Relaxed structures from a DFT study of the gas-phase insertion NbH3Cp2 + SiF2 → NbH2(SiHF2)Cp2

They can include metastable forms and fragments. Learned potentials proposed many of the starting structures.

A free molecule (10 C, 2 F, 13 H, 1 Nb and 1 Si atoms, singlet), relaxed in ωB97X-D3(BJ):
27
pbc="F F F"
Nb 0.245 -0.037 0.236
C 1.873 -0.723 -1.341
H 2.7 -0.068 -1.611
C 0.594 -0.757 -1.985
H 0.308 -0.221 -2.889
C -0.187 -1.739 -1.314
H -1.208 -2.017 -1.568
C 0.614 -2.321 -0.285
H 0.302 -3.108 0.4
C 1.886 -1.701 -0.312
H 2.725 -1.927 0.342
C -1.726 1.174 0.717
H -2.213 1.889 0.057
C -0.776 1.478 1.743
H -0.337 2.458 1.922
C -0.52 0.296 2.486
H 0.146 0.212 3.342
C -1.274 -0.753 1.907
H -1.291 -1.789 2.246
C -2.02 -0.214 0.815
H -2.718 -0.76 0.182
F -0.131 3.35 -0.615
Si 0.103 1.91 -1.322
H 1.226 2.117 -2.275
F -1.188 1.85 -2.322
H 1.292 1.398 0.1
H 1.574 0.004 1.345

The reactants' complex (10 C, 2 F, 13 H, 1 Nb and 1 Si atoms, singlet), relaxed in ωB97X-D3(BJ):
27
pbc="F F F"
Nb 0.133 0.32 -0.261
C -1.272 0.607 1.639
H -1.698 -0.263 2.137
C -0.038 1.215 1.96
H 0.644 0.904 2.752
C 0.181 2.292 1.057
H 1.045 2.952 1.048
C -0.957 2.384 0.201
H -1.124 3.14 -0.563
C -1.845 1.334 0.551
H -2.807 1.133 0.084
C 0.633 -1.959 -0.831
H 1.374 -2.529 -0.275
C 0.895 -1.14 -1.965
H 1.865 -0.996 -2.436
C -0.344 -0.586 -2.406
H -0.49 0.039 -3.284
C -1.353 -1.024 -1.51
H -2.411 -0.776 -1.572
C -0.745 -1.871 -0.533
H -1.244 -2.366 0.299
H 1.638 1.053 -0.738
H 1.598 -0.176 0.653
H 0.257 1.458 -1.526
F 0.832 -1.9 2.324
Si 2.234 -1.072 2.068
F 2.999 -2.172 1.125

A free molecule (10 C, 2 F, 13 H, 1 Nb and 1 Si atoms, singlet), relaxed in ωB97X-D3(BJ):
27
pbc="F F F"
Nb -0.054 0.029 -0.029
C -0.671 2.305 0.296
H -0.644 3.031 -0.513
C -1.777 1.511 0.672
H -2.752 1.501 0.186
C -1.4 0.724 1.805
H -2.036 0.011 2.329
C -0.063 1.043 2.135
H 0.516 0.633 2.959
C 0.408 1.997 1.183
H 1.386 2.472 1.192
C -0.604 -0.934 -2.133
H -0.563 -0.365 -3.059
C -1.729 -1.087 -1.292
H -2.707 -0.631 -1.444
C -1.366 -1.946 -0.209
H -2.017 -2.254 0.608
C -0.017 -2.331 -0.385
H 0.556 -2.997 0.255
C 0.473 -1.68 -1.559
H 1.46 -1.82 -1.995
F 3.158 0.815 1.107
Si 2.463 0.146 -0.201
H 3.14 0.876 -1.312
F 3.172 -1.314 -0.301
H 1.108 -0.739 1.02
H 0.561 1.004 -1.315
